Computed values

Boltzmann equation in r2SCAN+rVV10 predicts that kesterite Cu₂ZnSiTe₄ (temperature: 300) has a r2SCAN BTE lattice thermal conductivity at 300 K, averaged over x, y and z of 8.70 W m-1 K-1, a minimum principal component of κph(300 K) from the BTE at the r²SCAN level of 8.46 W m-1 K-1, a lattice thermal conductivity anisotropy ratio κ_max/κ_min at 300 K (BTE, r2SCAN) of 1.04, an average frequency-normalised phonon linewidth at 300 K (Boltzmann transport, r2SCAN) of 1.08 % and a proportion of κL due to wave-like phonon tunnelling at 300 K (Boltzmann equation, r2SCAN) of 0.94 %.